DFT results

Tl₂SrVCl₆ (R-3, rhombohedral) | r²SCAN+U+rVV10 | distance between the nearest vanadium and chlorine atoms 2.49 Å | distance between the nearest strontium and chlorine atoms 2.84 Å | distance between the nearest thallium and chlorine atoms 3.19 Å
Rb₃IO₄ (Imm2, orthorhombic) | r2SCAN | distance between the nearest iodine and oxygen atoms 1.84 Å | distance between the nearest rubidium and oxygen atoms 2.62 Å
CaCuTi(PO₄)₃ (R3c, rhombohedral) | r2SCAN | distance between the nearest phosphorus and oxygen atoms 1.52 Å | distance between the nearest titanium and oxygen atoms 1.88 Å | distance between the nearest copper and oxygen atoms 1.92 Å | distance between the nearest calcium and oxygen atoms 2.33 Å
NaTi₅Se₈ (C2/m, monoclinic) | r2SCAN | distance between the nearest titanium and selenium atoms 2.48 Å | distance between the nearest sodium and selenium atoms 3.34 Å
Na₄Zn₂SnGe (Amm2, orthorhombic) | r2SCAN | distance between the nearest zinc and germanium atoms 2.41 Å | distance between the nearest zinc and tin atoms 2.59 Å | distance between the nearest sodium and germanium atoms 3.18 Å | Na–Na nearest-neighbor distance 3.21 Å
VMo₂Al (P4₂/mmc, tetragonal) | r2SCAN | V–V nearest-neighbor distance 2.42 Å | Mo–Mo nearest-neighbor distance 2.44 Å | distance between the nearest molybdenum and aluminum atoms 2.71 Å
K₃NpF₆ (P2₁/c, monoclinic) | r2SCAN | distance between the nearest neptunium and fluorine atoms 2.30 Å | distance between the nearest potassium and fluorine atoms 2.55 Å
AgPd₂S₃ (P-3m1, trigonal) | r2SCAN | distance between the nearest palladium and sulfur atoms 2.33 Å | distance between the nearest silver and sulfur atoms 2.77 Å
MgPdCuSn (F-43m, cubic) | r2SCAN | distance between the nearest copper and tin atoms 2.77 Å | distance between the nearest magnesium and palladium atoms 2.77 Å | distance between the nearest palladium and tin atoms 2.77 Å
TaCrSi₄ (C2/m, monoclinic) | r2SCAN | distance between the nearest chromium and silicon atoms 2.52 Å | Si–Si nearest-neighbor distance 2.52 Å | distance between the nearest tantalum and silicon atoms 2.64 Å
Ba4Zn3In (Pmm2) | r2SCAN | Zn–Zn nearest-neighbor distance 2.53 Å | distance between the nearest zinc and indium atoms 2.64 Å | distance between the nearest barium and zinc atoms 3.38 Å
Zr₂Mo₃Ir (P6₃/mmc, hexagonal) | r2SCAN | Mo–Mo nearest-neighbor distance 2.54 Å | distance between the nearest molybdenum and iridium atoms 2.74 Å | distance between the nearest zirconium and iridium atoms 3.06 Å